Simulation summary

According to hybrid DFT (HSE06), the H_{i}–N_{O} pair in monoclinic HfO2 (P21/c, monoclinic) (charge -1, spin 1/2, on the O site with 3 Hf at a mean 2.08 Å, about C1 symmetry, nucleus: O with 4 Hf at 2.11 to 2.26 Å, 2.2 Å from the atom with the most spin) (remark: this charge is never the stable one) has a ¹⁷O HFC principal value A_ii (lowest in magnitude) of 4.01 MHz, an intermediate-magnitude principal value of the ¹⁷O hyperfine tensor of 5.71 MHz, a largest-magnitude principal value of the ¹⁷O hyperfine tensor of -12.8 MHz and a core-polarisation term of the isotropic ¹⁷O HFCC of 3.00 MHz.
At the hybrid DFT (HSE06) level, the F_{O}–As_{Si} pair in α-quartz SiO2 (P3221, trigonal) (charge -1, spin 1/2, about C1 symmetry, nucleus: O with 1 Si at 1.58 Å and 1 As at 1.90 Å, part of the defect, 1.9 Å from the atom with the most spin) (remark: this charge is never the stable one) shows a ¹⁷O HFC principal value A_ii (lowest in magnitude) of -12.1 MHz, an intermediate-magnitude principal value of the ¹⁷O hyperfine tensor of -13.7 MHz, a largest-magnitude principal value of the ¹⁷O hyperfine tensor of -49.0 MHz and a core-polarisation term of the isotropic ¹⁷O HFCC of 8.72 MHz.
At the hybrid DFT (HSE06) level, v_{O} in monoclinic ZrO2 (P21/c, monoclinic) (charge +1, spin 1/2, on the O site with 3 Zr at a mean 2.09 Å, about C1 symmetry, nucleus: O with 4 Zr at 2.13 to 2.31 Å, 6.09 Å from the atom with the most spin) shows a ¹⁷O HFC principal value A_ii (lowest in magnitude) of -11.2 MHz, an intermediate-magnitude principal value of the ¹⁷O hyperfine tensor of -11.3 MHz, a largest-magnitude principal value of the ¹⁷O hyperfine tensor of -15.3 MHz and a core-polarisation term of the isotropic ¹⁷O HFCC of 0.81 MHz.